First-principles data

HSE gives Sb on Se's site in CuAuSe4 (space group P21/m) (site 4f at 0.1 0.5 0.31) a (-1/0) level relative to the valence band maximum of 0.32 eV and a (-1/0) level's depth below the conduction band minimum of 0.16 eV.
r2SCAN with HSE06 band edges predicts that Mn on Ge's site in BeCdGe2P4 (space group I-4) (site 2d at 0 0.5 0.75) has a (0/+1) level relative to the valence band maximum of 0.01 eV and a (0/+1) level's depth below the conduction band minimum of 1.71 eV.
HSE gives a V(Al) center in rhombohedral lanthanum aluminum oxide (remark: the host may rearrange around v_Al(+2); the host may rearrange around v_Al(+1); a lower state of v_Al(+2) may be missing) a (+1/+2) level relative to the valence band maximum of 0.59 eV and a (+1/+2) level's depth below the conduction band minimum of 4.87 eV.
HSE predicts that F on Te's site in Cu2BeSiTe4 (space group I-42m) has a (-1/+1) level relative to the valence band maximum of 0.24 eV and a (-1/+1) level's depth below the conduction band minimum of 0.57 eV.
r2SCAN with HSE06 band edges gives V on Mg's site in CuMgVO4 (space group Cmcm) (remark: further charges may be stable) a (+1/+2) level relative to the valence band maximum of 0.52 eV, a (+1/+2) level's depth below the conduction band minimum of 2.12 eV, a (0/+1) level relative to the valence band maximum of 1.43 eV and a (0/+1) level's depth below the conduction band minimum of 1.21 eV.
r2SCAN with HSE06 band edges predicts that N on O's site in SrBi2O6 (space group P-31m) has a (0/+1) level relative to the valence band maximum of 1.76 eV and a (0/+1) level's depth below the conduction band minimum of 1.01 eV.
r2SCAN with HSE06 band edges gives a V(O) center in Cd3ZnO4 (cadmium zinc oxide) (space group Pmn2_1, no. 31) (site 4b, x/a = 0.23, y/b = 0.68, z/c = 0.6) (remark: further charges may be stable) a (+1/+2) level relative to the valence band maximum of 1.26 eV, a (+1/+2) level's depth below the conduction band minimum of 0.05 eV, a (0/+1) level relative to the valence band maximum of 1.27 eV and a (0/+1) level's depth below the conduction band minimum of 0.03 eV.
DD-RSH-CAM gives a P(i) center in zinc-blende boron monophosphide (space group F-43m, no. 216) a (0/+1) level relative to the valence band maximum of 0.58 eV, a (0/+1) level's depth below the conduction band minimum of 1.37 eV, a (-1/0) level relative to the valence band maximum of 1.21 eV and a (-1/0) level's depth below the conduction band minimum of 0.74 eV.
HSE gives Os on Si's site in amorphous Si3N4 (mean over sites) (remark: this method failed its lab check in oxides; a learned potential made the glass; often metastable) a (+1/+2) level relative to the valence band maximum of 0.02 eV and a (+1/+2) level's depth below the conduction band minimum of 4.19 eV.
r2SCAN with HSE06 band edges predicts that a Ta(Li) center in Li8Ta2O9 (lithium tantalum oxide) (space group P-1, no. 2) (2i site at (0.29, 0.63, 0.05)) (remark: further charges may be stable) has a (+2/+4) level relative to the valence band maximum of 3.70 eV, a (+2/+4) level's depth below the conduction band minimum of 1.86 eV and a (-1/0) level's depth below the conduction band minimum of 0.25 eV.
r2SCAN with HSE06 band edges predicts that a P(C) center in 4H-carborundum (Wyckoff position 2a (0, 0, 0.19)) (remark: further charges may be stable) has a (0/+1) level relative to the valence band maximum of 3.09 eV. In the lab, SiC (4H, P63mc) shows a defect level below the conduction band of 93 meV, or 0.093 eV (for P, donor, deeper of two levels).
HSE predicts that a V(As) center in AsSbSe2Te (space group R3m, no. 160) (remark: further charges may be stable) has a (-3/+1) level relative to the valence band maximum of 0.06 eV and a (-3/+1) level's depth below the conduction band minimum of 0.42 eV.